1. La3YSc2O9 (space group Cm): r2SCAN+D3(BJ) theoretical largest eigenvalue gap in the neighborhood of the Fermi level 4.114 eV, theoretical ε(lowest unoccupied) − ε(highest occupied) 4.114 eV